First-principles data

| formula | symmetry | case | method | result |
|---|---|---|---|---|
| C13H16Ru | P212121 | at 4 GPa | HSE06+D3 | calculated E_g (direct) 4.236 eV |
| In2Al2STe3 | P3m1 | -1% equibiaxial strain in (0001) | rev-vdW-DF2 | electron effective mass 0.13 mₑ |